Computed values

formula; symmetry; theory; result
RhIrAl2; Fm-3m; r²SCAN; "imaginary part of the interband dielectric function at 3 eV 11; imaginary part of the interband dielectric function at 5 eV 6.1"
Ba2GaAsTe5; Cmc21, no. 36; r²SCAN+rVV10; "average atomic basin volume of barium from Bader analysis 28.1 Å^3; average atomic basin volume of gallium from Bader analysis 18.0 Å^3; average atomic basin volume of arsenic from Bader analysis 21.4 Å^3; average atomic basin volume of tellurium from Bader analysis 42.2 Å^3"
Sc5Sb4As; I4/mmm; r²SCAN; "electron occupation of the 4s subshell per arsenic atom 1.6; EF-referenced center of mass of the occupied As 4s partial DOS -10.74 eV; electron occupation of the 4p subshell per arsenic atom 4.1; EF-referenced center of mass of the occupied As 4p partial DOS -2.63 eV"
ReOBr4; I4/m, no. 87; r²SCAN+rVV10; "Js 0.076 T; spin polarization P at the Fermi energy 100 %"
RbEuBr3; I4/mcm, no. 140; r²SCAN+rVV10; electron band mass 0.37 mₑ
Zr4TaFe5; P4/mmm, no. 123; r²SCAN; calculated band gap in the presence of spin-orbit coupling 0.00 eV
Sc5HfN6; C2/m, no. 12; r²SCAN; "electron occupation of the 3d subshell per scandium atom 1.5; EF-referenced center of mass of the occupied Sc 3d partial DOS -3.99 eV; electron occupation of the 5d subshell per hafnium atom 2.1; EF-referenced center of mass of the occupied Hf 5d partial DOS -4.58 eV; electron occupation of the 2p subshell per nitrogen atom 4.2; EF-referenced center of mass of the occupied N 2p partial DOS -4.14 eV"
Y2RuIr3Si4; P-4m2, no. 115; r²SCAN; worst-axis ρ0λ 52.3 ×10⁻¹⁶ Ω m²